Simulation summary

| crystal | space group | method | result | measured |
|---|---|---|---|---|
| AlB$_2$P$_3$ | Cmcm, No. 63 | rev-vdW-DF2 | theoretical density 2.189 g/cm³; average nearest-neighbour interatomic distance 1.919 angstrom; a 3.384 angstrom; unit-cell parameter b 18.33 angstrom; length of lattice vector c 6.925 angstrom; average distance from the P site to its first coordination shell 1.892 angstrom | - |
| WC-type niobium nitride | P$\bar{6}$m2, No. 187 | GGA-PBEsol | theoretical density 8.339 g/cm³; average nearest-neighbour interatomic distance 2.215 angstrom; a 2.934 angstrom; length of lattice vector c 2.856 angstrom; shortest interatomic distance involving Nb 2.215 angstrom | a = 2.95 Å (WC type, Nb-rich limit of homogeneity range); NbN (phase not stated): density = 8.4 g/cm³ (298 K) |
| GeSe2 | P-3m1 | PBE+D3(BJ) | theoretical density 5.740 g/cm³; average nearest-neighbour interatomic distance 2.574 angstrom; a 3.604 angstrom; length of lattice vector c 5.928 angstrom; ⟨d⟩ from the Ge site to its 6 NNs 2.574 angstrom | GeSe2 (amorphous): density = 4.22 g/cm³ |
| ordered Hg$_3$P$_{0.5}$As$_{0.5}$ | P$\bar{6}$m2, No. 187 | PBE+D3(BJ) | theoretical density 12.19 g/cm³; average nearest-neighbour interatomic distance 2.968 angstrom; a 5.977 angstrom; length of lattice vector c 5.767 angstrom; ⟨d⟩ from the As site to its 6 NNs 2.988 angstrom | - |